First-principles data

1. C4H8CuO6 (P-1): r2SCAN+rVV10 volume 9 Å³/atom